Computed values

trigonal Al6P5N (P31m), +1.2% (0001) biaxial strain by HSE06@PBE -> calculated band gap 2.39 eV
TiMo (R-3m) by DFT (PBEsol) -> density of states within about 0.2 eV of the Fermi level 1.173 states/eV per atom
rhombohedral dialuminum trisulfide (R-3), at the lattice parameters of Cr2S3 by B3LYP -> calculated band gap 3.27 eV; vs experimental value: unstrained Al2S3 (α, P61): band gap = 4.1 eV (300 K)
Heusler SnMnRh2 (Fm-3m) by DFT (PBE) -> net magnetic moment 1.19 μB/atom; vs experimental value: saturation moment per atom = 0.775 μB (L21, spontaneous magnetisation at 4.2 or 5 K)